Simulation summary

random wurtzite Zn0.917Mg0.083O alloy
functional: DFT (r2SCAN)
mean Bader charge of Zn: 1.29 e
mean Bader charge of Mg: 1.74 e
mean Bader charge of O: -1.33 e

am-InGaZnO4, O atom (bonded to 2 In and 2 Ga; 3.65 Å from the defect) at an O vacancy (charge +2; the missing O was bonded to 3 In and 1 Ga; nearest metals In at 2.1 Å, Ga at 2.3 Å, In at 2.5 Å, In at 3.0 Å and Ga at 3.3 Å)
functional: LAK on r2SCAN geometries
remark: such values missed their lab check; a learned potential made the glass; includes a lasting rearrangement of the glass; the sign means little, as η is near 1
quadrupole coupling C_Q of ¹⁷O: -1.03 MHz

Al(CH3)2Cl adsorbed on the Al-terminated Al3Ta(110) surface
functional: detailed balance with unit sticking on optB88-vdW//rev-vdW-DF2
remark: the same calculation in rev-vdW-DF2 missed its lab check on binding energies
log10 of the desorption rate constant in s⁻¹ (200 °C): 3.0
log10 of the desorption rate constant in s⁻¹ (300 °C): 5.5
log10 of the desorption rate constant in s⁻¹ (400 °C): 7.3

bixbyite In2O3 (space group Ia-3, No. 206), substitutional nitrogen on the oxygen site, energetically preferred configuration in each charge state
functional: hybrid DFT (HSE06)
remark: the supercell may bias an open shell's anisotropy; not checked against measurements
transition level above the valence band top at a hydrostatic volume change of -1.5% (0/-1): 1.941 eV
transition level above the valence band top at a hydrostatic volume change of +1.5% (0/-1): 1.912 eV
transition level above the valence band top at -2% biaxial strain in the (001) plane in the most favourable orientation (0/-1): 1.964 eV
transition level above the valence band top at +2% biaxial strain in the (001) plane in the most favourable orientation (0/-1): 1.918 eV
transition level above the valence band top at -1% strain under uniaxial stress along [110] in the most favourable orientation (0/-1): 1.933 eV
transition level above the valence band top at +1% strain under uniaxial stress along [110] in the most favourable orientation (0/-1): 1.938 eV

MoCp2Cl2 adsorbed on Mo(110)
functional: rev-vdW-DF2
remark: some starts fell apart, so it may be short-lived
Mo-H bond length within the adsorbate: 1.79 Å
longest C-H bond length within the adsorbate: 1.26 Å
longest Mo-Cl bond length within the adsorbate: 2.55 Å

AlH2Cp adsorbed on Al-terminated RuAl(100)
functional: detailed balance with unit sticking on r2SCAN+rVV10//rev-vdW-DF2
remark: the same calculation in rev-vdW-DF2 missed its lab check on binding energies
log10 of the desorption rate constant in s⁻¹ (200 °C): -9.7
log10 of the desorption rate constant in s⁻¹ (300 °C): -4.8
log10 of the desorption rate constant in s⁻¹ (400 °C): -1.5

bare TiN(100) surface, phenylphosphonic acid adsorbed, surface cell area 1.16 nm²
functional: transition-state theory on optB88-vdW//r2SCAN+rVV10
remark: not checked against measurements
Arrhenius activation energy of molecular desorption (250 °C): 1.86 eV
log10 of the rate constant of molecular desorption in s⁻¹ (150 °C): -1.9
log10 of the rate constant of molecular desorption in s⁻¹ (250 °C): 2.4
log10 of the rate constant of molecular desorption in s⁻¹ (350 °C): 5.3
log10 of the rate constant of molecular desorption in s⁻¹ (450 °C): 7.3

gas-phase reaction BEt3 + H2S → BEt2(SH) + C2H6
functional: ωB97M(2)//PBE0-D3(BJ)
remark: not checked against measurements; the barrier from the reactants' complex may be much higher
activation enthalpy at 298 K (one step, from separated reactants): 83.7 kJ/mol

gaseous isopropoxodimethylindium (InMe2(OiPr)), In atom (bonded to O and 2 C), free molecule
functional: RPBE ΔSCF on r2SCAN+rVV10 geometries
remark: its lab check passed, but lacked some of these elements
core-level In 3d5/2 binding-energy shift (relative to In bonded to 3 C in gaseous InMe3): 0.18 eV

amorphous SiO2 slab bearing 4.1 OH per square nanometer of surface, band of the symmetric C-H stretch of CH3 bonded to C (3 modes per cell) at the reacting site before the step O-H* + O-Hf(NEtMe)3* → (O)2Hf(NEtMe)2* + HNEtMe (earlier: Hf(NEtMe)4 binds at O-H and loses NEtMe as HNEtMe), 1.5 nm² surface cell
functional: rev-vdW-DF2
remark: not checked against measurements; one small patch, and a learned potential made the glass
infrared intensity (per cell, field normal to the surface): 22 km/mol

beta-Si3N4, oxygen–aluminum defect pair (O_N–Al_Si), charge 0, on the N site with 3 Si at 1.73 Å, atom: Al with 3 N at 1.81 Å and 1 O at 1.89 Å, part of the defect
functional: HSE06 ΔSCF on r2SCAN geometries
remark: such values missed their lab check, which had only other elements
core-level Al 2p binding-energy shift (relative to Al on Si's site at charge -1): 1.37 eV

an isolated pair of neutral Li and Pt atoms, lowest electronic state found, head-on collision, by centre-of-mass energy
functional: scalar-relativistic r2SCAN
remark: not checked against measurements; lacks spin-orbit coupling, which matters here
distance of closest approach (at 1 eV): 1.507 Å
distance of closest approach (at 3 eV): 1.389 Å
distance of closest approach (at 10 eV): 1.189 Å
distance of closest approach (at 30 eV): 0.977 Å
distance of closest approach (at 100 eV): 0.741 Å

reaction Ru(chd)(CO)3* → Ru(chd)(CO)2* + CO* on Ru/Si-terminated CsCl-type RuSi(110), chd: 1,3-cyclohexadiene
functional: RPBE//rev-vdW-DF2
remark: DFT didn't follow the whole path; the saddle is mainly another motion than the bond's breaking; the reactant is unbound in this method, so this means little
activation barrier from the adsorbed reactant: 0.54 eV

Rh(C2H5)F5* + H* -> RhF5* + C2H6* on Rh (111)
functional: harmonic transition-state theory on rev-vdW-DF2
remark: this method missed its lab check on barriers; only an estimate, as no saddle converged
log10 of the forward rate constant in s⁻¹ (200 °C, per site at unit coverages): -1.5
log10 of the forward rate constant in s⁻¹ (300 °C, per site at unit coverages): 1.1
log10 of the forward rate constant in s⁻¹ (400 °C, per site at unit coverages): 2.9
log10 of the backward rate constant in s⁻¹ (300 °C, per site at unit coverages): -3.1

gas-phase dissociative electron attachment e⁻ + FeCp(OH) → Fe(OH)⁻ + Cp
functional: r2SCAN-D4//ωB97X-D3(BJ)
remark: not checked against measurements
thermochemical threshold energy at 0 K: 2.41 eV

vtms adsorbed on Al-terminated θ-CuAl2(001), vtms: vinyltrimethylsilane, SiC5H12
functional: detailed balance with unit sticking on r2SCAN+rVV10//rev-vdW-DF2
remark: the same calculation in rev-vdW-DF2 missed its lab check on binding energies
log10 of the desorption rate constant in s⁻¹ (200 °C): 0.4
log10 of the desorption rate constant in s⁻¹ (300 °C): 3.5
log10 of the desorption rate constant in s⁻¹ (400 °C): 5.6

polar Pca2₁ phase of ZrO2 with 12.5 cat.% B and compensating vacancies on 3.12% of O sites, zero stress, single Zr28B4O62 SQS, single domain, axis 1 ∥ long axis, axis 3 ∥ P (fluorite reference)
functional: DFT (PBEsol)
remark: not checked against measurements; the polar phase is strongly distorted
piezoelectric constant d33: -1.4 pm/V
piezoelectric constant d31: -2.3 pm/V
piezoelectric constant d32: -1.1 pm/V
piezoelectric constant d15: -3.2 pm/V
piezoelectric constant d24: 7.8 pm/V
piezoelectric constant d33,f of a clamped film (along c): -2.40 pm/V

gas-phase reaction Al(CH3CH(CH2)CH3)3 → Al(CH3CH(CH2)CH3)2(CH3) + CH3CHCH2
functional: RPBE//PBE0-D3(BJ)
remark: the same calculation in ωB97M-V missed its lab check on main-group barriers
activation enthalpy at 298 K (one step): 136.8 kJ/mol

wurtzite AlN (space group P63mc, No. 186), arsenic hopping between interstitial positions, path: the lowest for long-range travel, charge -1
functional: hybrid DFT (HSE06)
remark: a rival form or path lies close; not checked against measurements
lowest principal value of the saddle's elastic dipole less the ground state's orientation average (positive if it expands the crystal): -4.9 eV
middle principal value of the saddle's elastic dipole less the ground state's orientation average (positive if it expands the crystal): -3.9 eV
highest principal value of the saddle's elastic dipole less the ground state's orientation average (positive if it expands the crystal): 12.6 eV

[Cu(C6H4O2)(H2O)2] dissolved in water, distorted tetrahedral, doublet, ligand bound by 2 phenolic O; ligand, in any protonation state: catecholate
functional: B3LYP-D4/C-PCM with no outer waters
remark: a ligand is largely a radical, so the oxidation state is only formal
O-H bond length of the most positive H: 0.971 Å
zero-point energy: 349.4 kJ/mol
coordination number of Cu: 4

protonolysis reaction TiF4(g) + HI(g) → TiF3I(g) + HF(g)
functional: CCSD(T)//ωB97X-D3(BJ)
remark: the same calculation in ωB97M-V missed its lab check on activation energies; its basis overbinds saddles with such heavy atoms, so the barrier is probably too low
activation enthalpy at 298 K (from separated reactants, singlet path): 61.9 kJ/mol

gaseous SiF4(PMe3)⁺, doublet, in loosely held pieces, cation of: tetrafluoro(trimethylphosphine)silicon
functional: ωB97X-D3(BJ)
Hirshfeld charge on the Si atom: 0.70 e
least positive Hirshfeld charge on one F atom: -0.17 e
most positive Hirshfeld charge on one F atom: -0.15 e
Hirshfeld spin population on the Si atom: 0.01
lowest Hirshfeld spin population on one F atom: 0.00
highest Hirshfeld spin population on one F atom: 0.01

clean rutile TiO2(110) surface after O → 2 Br exchange at 3.5 O sites per nm², reaction O(surface) + Br2(g) → 2 Br(surface) + 1/2 O2(g), 1.15 nm² supercell
functional: RPBE//r2SCAN+rVV10
remark: not checked against measurements; sensitive to the slab's thickness
mean reaction energy (from zero up to this coverage): 1.55 eV

the gas-phase ion-pair formation e⁻ + RuH(PF3)4 → Ru(PF3)4⁺ + H⁻ + e⁻
functional: ωB97M-V//ωB97X-D3(BJ)
remark: not checked against measurements
thermochemical threshold energy at 0 K: 9.42 eV

an isolated pair of neutral He and W atoms, lowest electronic state found, classical scattering by the repulsive part of the potential, by centre-of-mass energy
functional: scalar-relativistic CCSD(T)
remark: not checked against measurements
momentum-transfer cross section (at 100 eV): 1.72 Å²
momentum-transfer cross section (at 300 eV): 0.900 Å²
momentum-transfer cross section (at 1000 eV): 0.388 Å²
momentum-transfer cross section (at 3000 eV): 0.156 Å²

Pd-doped Ir(111) (one substitutional Pd in the topmost layer)
functional: RPBE on rescaled rev-vdW-DF2 geometries
remark: the same calculation in rev-vdW-DF2 missed its lab check on pure metals
substitution energy (Pd taken from solid Pd, Ir returned to solid Ir): -0.16 eV
segregation energy (from the like site 4.4 Å deep, negative if this site is favored): -0.60 eV

orthorhombic Pca2₁ HfO2, monodomain (111) film at a biaxial strain of +1%, Voigt axes set with 1 on the long axis and 3 on the polarization vector counted from the fluorite structure
functional: DFT (r2SCAN)
remark: not checked against measurements
piezoelectric constant d33,f of a clamped film (along its normal): -1.68 pm/V

the aqueous equilibrium [Ti(OH)4(H2O)2] + C2H4O3 ⇌ [Ti(C2H3O3)(OH)3(H2O)] + 2 H2O, ligand, in any protonation state: glycolate
functional: ωB97M-V/SMD//B3LYP-D4 with 12 explicit outer waters plus a DLPNO-CCSD(T) correction found without them
remark: not checked against measurements, and ωB97M-V/SMD's mean absolute error on binding constants is 1.8 log units
log10 of the equilibrium constant at 25 °C: 12.7

polar orthorhombic ZrO2, substitutional chromium on the zirconium site
functional: G0W0@r2SCAN + r2SCAN relaxation energies
remark: less sure for a partly filled d or f shell; the host's gap may be too narrow; not converged with the cell's size; not checked against measurements
transition level above valence band (+2/+1): 0.89 eV

the aqueous cleavage of the Hf-O bond of Hf(OH)3-OHf(OH)3 (a cluster model of HfO2) by acetic acid, 3 further explicit waters, etchant at 1 mol/L, a path on which the metal first binds the new group
functional: ωB97M-V/SMD//B3LYP-D4
remark: this method missed its lab check; the metal has fewer neighbors than in many solids, so may react far more easily than its film; the metal may hold too few waters; ωB97M-V's barriers on metals are below measured ones; forms with a further bridge, which can be much lower, were left out
gas-phase electronic part of the Gibbs energy barrier at 25 °C: 55.6 kJ/mol
continuum solvation part of the Gibbs energy barrier at 25 °C: -10.9 kJ/mol
zero-point part of the Gibbs energy barrier at 25 °C: 1.8 kJ/mol
thermal enthalpy part of the Gibbs energy barrier at 25 °C: -5.9 kJ/mol
entropic (-TΔS) part of the Gibbs energy barrier at 25 °C: 14.3 kJ/mol

Si(100)-(2×1) with H-Si-Si-H surface dimers, reaction Si-H* + MoO2Cl2 → Si-MoO2Cl* + HCl (ligand exchange on a hydrogen-ended surface), 1.18 nm² supercell
functional: r2SCAN+rVV10
H-Cl distance at the transition state (a bond that the reaction forms): 1.50 Å
Mo-Si distance at the transition state (a bond that the reaction forms): 2.70 Å
Si-H distance at the transition state (a bond that the reaction breaks): 1.91 Å
Mo-Cl distance at the transition state (a bond that the reaction breaks): 2.64 Å
lower bound on the transition state's imaginary frequency: 423 cm-1

trigonal Te (space group P3121), interstitial P
functional: r2SCAN+rVV10
Bader charge of the P atom (defect charge +3): -0.10 e
Bader charge of the P atom (defect charge +1): -0.22 e
Bader charge of the P atom (defect charge 0): -0.25 e
Bader charge of the P atom (defect charge -1): -0.29 e